formula  space group  system  method  result
chromium vanadate (CrVO4)  P-42_1m  -  PBE+U  E_form -2.30 eV per atom
WMnO3F3  P1  -  r2SCAN+U  max. atomic moment 3.28 μB; volume magnetization μ_0M 0.00 T; energetic preference for ferromagnetism over the lowest-lying alternative ordering -2.2 meV per magnetic atom
Pt2CuSrO6  Cmmm  -  r²SCAN  max. atomic moment 0.56 μB; volume magnetization μ_0M 0.00 T; energetic preference for ferromagnetism over the lowest-lying alternative ordering -8 meV per magnetic atom
Na13Ca2U2P3  R-3m  compare: mixture  LDA against the same mixture  ΔE_LDA vs. competing-phase mixture 58 meV atom⁻¹
CuTl4O2I2  Ibam  -  r2SCAN+rVV10  E_form -0.67 eV per atom
CdAu(CN)3  P21/m  -  r²SCAN  E_form 0.35 eV per atom
Mn2Ni3TeO8  R-3m  -  r2SCAN+U  E_form -1.50 eV per atom
RuMg3  P4/mmm  -  r²SCAN  atomic volume 18.0 Å³/atom
δ-strontium metasilicate  -  -  HSE06  calculated bandgap energy 6.19 eV
BaSrHf2O6  Pmma  -  r2SCAN+rVV10  density ρ 8.02 g cm⁻³; formation energy ΔE_cp relative to the most competing phases 12 meV atom⁻¹; cohesive energy 7.17 eV per atom
clinopyroxene MnCaSi2O6  -  -  r2SCAN+U  net spin moment 0.00 μ_B/atom
Nb2EuSrO6  Imm2  -  r²SCAN  net spin moment 0.69 μ_B/atom